{"formula": "Na2PdF4", "sg": "P21/c", "xc": "r2SCAN", "mean bond length at the Pd site for 4-fold coordination [Å]": 1.981}